Simulation summary

1. the aqueous cleavage of the Si-N bond of SiF2-NH in the ring SiF2NH(SiH2NH) (a cluster model of silicon nitride) by OH⁻, 3 further explicit waters, etchant at 1 mol/L, an alternative to the lowest path found, associative path: ωB97M-V/C-PCM//B3LYP-D4 (remark: this method missed its lab check; ωB97M-V's Si-N barriers are far below those from measured etch rates) maximum Gibbs energy rise from the reactants or any minimum to a later transition state at 25 °C 37.9 kJ/mol
2. Si–O bond-breaking reaction of the SiO2 model cluster Si(OSiH3)(OH)2-OH with HF and H3PO4 in water, 3 additional explicit water molecules, 1 M preassociated etchant, associative pathway: PBE0-D3(BJ)/SMD//B3LYP-D4 (remark: this method missed its lab check) maximum Gibbs energy rise from the reactants or any minimum to a later transition state at 25 °C 54.5 kJ/mol, log10 of the Eyring rate constant per bond (s⁻¹) at 25 °C and 1 M preassociated etchant 3.2
3. breaking of the Si-Ge bond in a cluster model of SiGe, Si(OH)3-Ge(SiH3)3, on reaction with HF in the aqueous phase, microsolvated by 3 extra waters, 1 mol/L etchant, associative route: PBE0-D3(BJ)/SMD//B3LYP-D4 (remark: this method missed its lab check; ωB97M-V's barriers for Ge and SiGe are far above those from measured etch rates) maximum Gibbs energy rise from the reactants or any minimum to a later transition state at 25 °C 56.8 kJ/mol, base-10 logarithm of the per-bond Eyring rate in s⁻¹ at 25 °C and an etchant concentration of 1 mol L⁻¹ 2.8
4. H3PO4-induced splitting of the Si–N bond in a water-solvated silicon nitride cluster (Si(NHSiH3)(NH2)2-NH2), microsolvated by 3 extra waters, 1 mol/L etchant, associative route: ωB97M-V/C-PCM//B3LYP-D4 (remark: this method missed its lab check; ωB97M-V's Si-N barriers are far below those from measured etch rates) effective activation Gibbs energy at 25 °C (maximum rise above the lowest preceding minimum, reactants and off-path minima included) 46.5 kJ/mol
5. aqueous peracetic acid–HF oxidation of the Si–Si bond of SiHF2–SiH3 as a molecular model of silicon, extra explicit H2O: 3, etchant: 1 M and preassociated, oxidation: multistep: r2SCAN-D4/SMD//B3LYP-D4 (remark: this method missed its lab check) maximum Gibbs energy rise from the reactants or any minimum to a later transition state at 25 °C 23.8 kJ/mol, log10 of the Eyring rate constant per bond (s⁻¹) at 25 °C and 1 M preassociated etchant 8.6
6. neutral hydrolysis of the B–O bond of the borosilicate glass model cluster B(OH)2–OSi(OH)3 in water, in neat water with 2 additional explicit waters, associative route: LC-ωPBE-D3(BJ)/SMD//B3LYP-D4 (remark: this method missed its lab check) maximum Gibbs energy rise from the reactants or any minimum to a later transition state at 25 °C 69.8 kJ/mol, per-bond log10 TST rate (rate in s⁻¹) in water alone at T = 25 °C 0.6
7. Si-Si bond oxidation step with ClO⁻(aq) for Si(OH)2-Si on a (100)-like edge of a ten-atom cage cluster cut from bulk Si and terminated with H, 3 additional explicit waters, etchant concentration 1 mol L⁻¹, via a stepwise oxidation mechanism, not the lowest route located: LC-ωPBE-D3(BJ)/SMD//B3LYP-D4 (remark: this method missed its lab check; only the oxidant's O transfer was searched, and its Cl transfer may be much faster) maximum Gibbs energy rise from the reactants or any minimum to a later transition state at 25 °C 62.0 kJ/mol
8. the aqueous cleavage of the Sc-O bond of ScCl2(H2O)-OSc(OH)2(H2O) (a cluster model of Sc2O3) by F⁻, 3 further explicit waters, etchant at 1 mol/L, a path on which the metal first binds the new group: LC-ωPBE-D3(BJ)/SMD//B3LYP-D4 (remark: this method missed its lab check; another path, with a much lower barrier, may be taken instead; the metal has fewer neighbors than in many solids, so may react far more easily than its film; the metal may hold too few waters; ωB97M-V's barriers on metals are below measured ones; forms with a further bridge, which can be much lower, were left out) maximum Gibbs energy rise from the reactants or any minimum to a later transition state at 25 °C 48.5 kJ/mol, base-10 logarithm of the per-bond Eyring rate in s⁻¹ at 25 °C and an etchant concentration of 1 mol L⁻¹ 4.3